Simulation summary

Task: estimate the RPBE//r²SCAN+rVV10 result for the reaction Ru(PhEt)(Et-chd) → Ru(PhEt)* + Et-chd* (Ru(PhEt)(Et-chd) = (1-ethyl-1,4-cyclohexadiene)(ethylbenzene)ruthenium) on clean ruthenium (0001) surface (slab cell with a surface area of 1.01 nm²) (remark: r2SCAN+rVV10 missed its lab check on barriers; a higher saddle may lie on the way).
Answer: ΔE_TS (vs. separated reactants) 0.76 eV

Q: What does rev-vdW-DF2//r²SCAN+rVV10 give for the reaction HfCl4 → HfCl3* + Cl* at a full inhibitor layer of HCOOH (bound by HCOOH + OH* → CHO2* + H2O; 6.7 per nm²), less one molecule per cell, on OH-terminated amorphous HfO2 (6.7 OH nm⁻²) (slab cell with a surface area of 1.19 nm²) (remark: not checked against measurements; from a constrained structure, not a true saddle; one patch of a glass that a learned potential made)?
A: The ΔE_TS (vs. separated reactants) is 0.00 eV, the transition-state energy relative to the adsorbed state is 1.08 eV and the increase in TS energy caused by the inhibitor, relative to the uninhibited surface, each at its best site is 1.76 eV.